Calculated properties

Formula & Symmetry & System & Theory & Remark & Surface energy σ [J m-2] \\
\hline
InAlBi$_2$ (010) & Amm2 & t$_{film}$ = 9.1 Å & PBE+D3(BJ) & doubtful: it includes the strain energy of another functional's geometry & 0.65 \\
rock-salt ZnO (001) & Fm$\bar{3}$m & t$_{film}$ = 4.3 Å & MS2 & doubtful: it includes the strain energy of another functional's geometry & 0.76 \\